amorphous InGaZnO$_4$, In atom (bonded to 5 O and 1 H; to 6 O without the defect; 1.98 Å from the defect) at an O vacancy holding one H (charge -1; as H on metal; the missing O was bonded to 2 In, 1 Ga and 1 Zn; nearest metals In at 2.1 Å, Ga at 2.1 Å, Zn at 2.2 Å, In at 2.3 Å and Zn at 3.3 Å)
functional: HSE06 on r²SCAN geometries
remark: such values missed their lab check, which had only other elements; a learned potential made the glass; it may ionize in a larger cell; metals trap two of the electrons, and in HSE06 such forms are almost never as stable as charge +1
quadrupole coupling C_Q of ¹¹⁵In: 146 MHz

amorphous In2O3, In atom (bonded to 6 O at 2.09 to 2.52 Å), defect-free, quenched sample 2
functional: LAK on r²SCAN geometries
remark: such values missed their lab check, which had only other elements; a learned potential made the glass
quadrupole coupling C_Q of ¹¹⁵In: 319 MHz

amorphous In-Ga oxide (In:Ga = 3:1), In atom (bonded to 5 O; to 6 O without the defect; 2.28 Å from the defect) at an O vacancy (charge +2; the missing O was bonded to 3 In; nearest metals In at 2.3 Å, In at 2.5 Å, In at 2.6 Å, In at 2.6 Å and Ga at 3.5 Å)
functional: HSE06 on r²SCAN geometries
remark: such values missed their lab check, which had only other elements; a learned potential made the glass
quadrupole coupling C_Q of ¹¹⁵In: -208 MHz

indium zinc oxide (amorphous, 1 In per 1 Zn), In atom (bonded to 5 O; to 6 O without the defect; 2.59 Å from the defect) at an O vacancy holding two H (charge +2; as one H on metal and a hydroxyl; the missing O was bonded to 4 In; nearest metals In at 2.0 Å, In at 2.1 Å, In at 2.4 Å, In at 2.6 Å and In at 3.5 Å)
functional: LAK on r²SCAN geometries
remark: such values missed their lab check, which had only other elements; a learned potential made the glass; the sign means little, as η is near 1
quadrupole coupling C_Q of ¹¹⁵In: 174 MHz

amorphous indium gallium zinc oxide with an atomic ratio of In:Ga:Zn = 2:3:1, In atom (bonded to 6 O at 2.09 to 2.37 Å), pristine, quenched model 2
functional: r²SCAN with semicore states
remark: such values missed their lab check, which had only other elements; a learned potential made the glass
quadrupole coupling C_Q of ¹¹⁵In: 321 MHz

amorphous indium gallium zinc oxide with an atomic ratio of In:Ga:Zn = 2:1:1, In atom (bonded to 5 O; 3.89 Å from the defect) at an O vacancy holding two H (charge +2; as one H on metal and a hydroxyl; the missing O was bonded to 1 In, 1 Ga and 2 Zn; nearest metals In at 1.8 Å, Zn at 2.0 Å, Zn at 2.2 Å, Ga at 2.4 Å and Zn at 3.6 Å)
functional: LAK on r²SCAN geometries
remark: such values missed their lab check, which had only other elements; a learned potential made the glass
quadrupole coupling C_Q of ¹¹⁵In: 303 MHz

amorphous indium gallium zinc oxide with an atomic ratio of In:Ga:Zn = 4:2:3, In atom (bonded to 4 O; to 5 O without the defect; 3.84 Å from the defect) at an O vacancy holding one H (charge +1; as H on metal; the missing O was bonded to 1 In, 1 Ga and 2 Zn; nearest metals Ga at 1.7 Å, Zn at 2.1 Å, In at 2.5 Å, Zn at 2.8 Å and Zn at 3.5 Å)
functional: LAK on r²SCAN geometries
remark: such values missed their lab check, which had only other elements; a learned potential made the glass
quadrupole coupling C_Q of ¹¹⁵In: 265 MHz

amorphous indium gallium zinc oxide with an atomic ratio of In:Ga:Zn = 3:1:1, In atom (bonded to 5 O; to 6 O without the defect; 2.63 Å from the defect) at an O vacancy (charge 0; the missing O was bonded to 3 In; nearest metals In at 1.7 Å, In at 2.0 Å, In at 2.6 Å, Zn at 3.3 Å and In at 3.6 Å)
functional: r²SCAN
remark: such values missed their lab check, which had only other elements; a learned potential made the glass
quadrupole coupling C_Q of ¹¹⁵In: 309 MHz
field-gradient asymmetry η: 0.54